{"compound": "Bi1 Ga1 Hf2 Pt2", "space_group": "Pmm2", "method": "DFT (r2SCAN)", "density ρ [g/cm3]": 13.59, "mean NN distance [angstrom]": 2.716}
{"compound": "Pd3 Zn1", "space_group": "Imm2", "method": "MACE-MPA-0 (machine-learned potential)", "cell volume per atom [Å3/atom]": 15.2}
{"compound": "Co8 Nb1 Ta1 W2", "space_group": "P3m1", "method": "DFT-PBEsol", "cell volume per atom [Å3/atom]": 11.9}
{"compound": "Cd1 Hg4 S2 Se4 Zn1", "space_group": "Cm", "system": "+4.5% equibiaxial strain in (100)", "method": "DFT (r2SCAN)", "calculated bandgap [eV]": 0.00}
{"compound": "Hf1 O3 Sr1", "space_group": "Cmcm", "system": "-1% [100] uniaxial strain", "method": "DFT (r2SCAN)", "electron effective mass [mₑ]": 0.55}
{"compound": "Al2 Co7", "space_group": "P-3m1", "system": "spin polarization neglected", "method": "DFT (r2SCAN)", "calculated bandgap [eV]": 0.00}
{"compound": "S1 Se5 Ti3", "space_group": "Cm", "method": "HSE06+D3(BJ)", "calculated bandgap [eV]": 0.00}
{"compound": "Cd5 S4 Se1", "space_group": "I4/m", "method": "PET-OMat-S (machine-learned potential)", "cell volume per atom [Å3/atom]": 21.4}
{"compound": "BaFe2Si", "space_group": "P63/mmc", "method": "DFT (LDA)", "DOS within ~0.2 eV of EF [states/eV per atom]": 0.829, "spin polarisation near the Fermi level [%]": 45.99, "max. atomic spin moment ms [Bohr magnetons]": 0.742}
{"compound": "Ba1 H1 I1 Te1", "space_group": "P63mc", "method": "hybrid DFT (HSE06)", "electron effective mass [mₑ]": 0.67}
{"compound": "Pd1 Y8", "space_group": "P-62m", "method": "MGGAC", "calculated bandgap [eV]": 0.00}
{"compound": "Bi1 I1 Zn2", "space_group": "P4/mmm", "method": "DFT-PBEsol", "cell volume per atom [Å3/atom]": 24.9}
{"compound": "Ge1 S2", "space_group": "P42/nmc", "system": "pressurized to 1 GPa", "method": "rVV10", "electron effective mass [mₑ]": 0.18}
{"compound": "Co1 Mo1 Ru1", "space_group": "P63/mmc", "system": "fixed TaRuCo cell", "method": "DFT (LDA)", "net magnetization [μB per atom]": 0.00}
{"compound": "TlMnF3", "space_group": "Pm-3m", "system": "-2% uniaxial strain along [001]", "method": "B3PW91", "calculated bandgap [eV]": 4.35}
{"compound": "Fe5Ni3", "space_group": "I4/mmm", "method": "DFT-PBEsol", "DOS within ~0.2 eV of EF [states/eV per atom]": 1.175, "spin polarisation near the Fermi level [%]": -70.50, "max. atomic spin moment ms [Bohr magnetons]": 2.691}